Simulation summary

1. Mg4YNbO8 (I-4): SevenNet-l3i5 (machine-learned potential) formation energy -2.64 eV atom⁻¹
2. FeCo2Ni (P4/mmm): DFT (PBEsol) (remark: doubtful: it includes the strain energy of another functional's geometry) formation energy -0.01 eV atom⁻¹
3. niobium(IV) carbide (P63/mmc): vdW-DF2 formation energy -0.57 eV atom⁻¹ [measured: NbC (NaCl type, Fm-3m): formation enthalpy = -33 kcal/mol (298 K)]
4. TiMoC (P3m1): SevenNet-l3i5 (machine-learned potential) formation energy -0.53 eV atom⁻¹
5. ScMn6Ge6 (P6/mmm): MACE-MPA-0 (machine-learned potential) formation energy -0.36 eV atom⁻¹
6. Na2HgSiO4 (C2221): MACE-MPA-0 (machine-learned potential) formation energy -1.94 eV atom⁻¹
7. Sb4Ga3P5As2 (R3m): DFT (PBEsol) formation energy 0.07 eV atom⁻¹
8. ScTaFe4 (P-3m1): DFT (PBE) formation energy -0.23 eV atom⁻¹